Q: What does transition-state theory on optB88-vdW//r²SCAN+rVV10 give for the reaction O-H* + MoCl5 → O-MoCl4* + HCl at a full inhibitor layer of 1,3-dimethylimidazol-2-ylidene (bound by IMe + H* → C5H9N2*; 0.7 per nm²) on amorphous SiO2 with 4.1 OH/nm² (1.45 nm² cell, gas at 10 Pa) (remark: not checked against measurements; one patch of a glass that a learned potential made; the slab has a lower form; with estimated vibrations)?
A: The Arrhenius activation energy for reaction from the adsorbed state (400 °C) is 1.81 eV, the log10 of the forward rate constant from the adsorbed state (s⁻¹) at 400 °C is -0.3, the log10 of the reverse rate constant in s⁻¹ at 400 °C is 9.9 and the log10 of the reactive sticking probability at 400 °C is -2.0.